Computed values

Crystal  Symmetry  System  Method  Result
zinc-blende GaAs  F-43m  O on As's site next to Sn on Ga's site, charge 0, C3v symmetry, local vibrational mode: the only one, 2-fold degenerate  PBEsol at r2SCAN's lattice  harmonic vibrational frequency (64-site supercell, single k-point) 390 cm^-1
otherwise H-covered Si(110)  -  band of the Si-H stretch of SiH bonded to three Si (2 modes per cell) beside the reacting site before the step Ga(CH3)3(g) → Ga(CH3)2* + CH3* (at two bonded surface atoms (bare Si and bare Si)), 1.3 nm² cell  PBEsol  intensity-weighted mean harmonic frequency 2089 cm^-1